DFT results

With WC, we obtain for ZnSc2GeO6 in P4/mmm (remark: doubtful: it includes the strain energy of another functional's geometry) a ΔEf of -2.0 eV/atom.
With r²SCAN+rVV10, we obtain for SrCaCu2Al6 in Amm2 a ΔEf of -0.3 eV/atom.